Calculated properties

Q: What does PET-OMat-S (machine-learned potential) give for SnVPtS6 (Cm) (remark: doubtful: it includes the strain energy of another functional's geometry)?
A: The mixing energy relative to SnPt2S6 and SnV2S6 in the C2/m structure is 51.49 meV atom⁻¹.